Calculated properties

Within PBEsol, K1 Rb1 S3 in Cmc2_1 is found to have a unit-cell parameter a of 7.365 Å, a cell length b of 10.01 Å, a unit-cell parameter c of 7.476 Å, a ρ of 2.662 g/cm3, an average nearest-neighbour interatomic distance of 2.531 Å and a K–neighbour distance averaged over the 9 closest atoms of 3.337 Å.
As1 In2 Sb1 in P-4m2 was studied in PBE, where its unit-cell parameter a equals 4.540 Å and its unit-cell parameter c equals 6.407 Å.
Within r2SCAN, the point defect Al_{Ga} (site 2 of 3) in Cu1 Ga8 Y2 in Cmmm (1 in 24) is found to have a unit-cell parameter a of 6.067 Å, a cell length b of 6.079 Å, a unit-cell parameter c of 10.92 Å, an average of the 12 shortest interatomic distances from the doping site of 3.012 Å and a change in average atomic volume of 0.015 %.
The point defect Al_{Si} (site 2 of 6) in Ge1 Si1 in P3m1 (1 in 18) was studied in PBEsol, where its unit-cell parameter a equals 3.941 Å, its unit-cell parameter c equals 19.26 Å, its average of the 4 shortest interatomic distances from the doping site equals 2.449 Å and its change in average atomic volume equals 0.696 %.